Computed values

r2SCAN gives tetragonal B$_{2}$NbTa$_{2}$ (space group No. 127) an electric field gradient V$_{zz}$ at Ta of -2.47 ×10²¹ V/m², a quadrupole asymmetry parameter for tantalum of 0.82, a Ta quadrupolar coupling magnitude of 189 MHz, a highest NQR transition frequency for Ta of 37.7 MHz, an electric field gradient V$_{zz}$ at Nb of 1.67 ×10²¹ V/m² and a quadrupole asymmetry parameter for niobium of 0.00.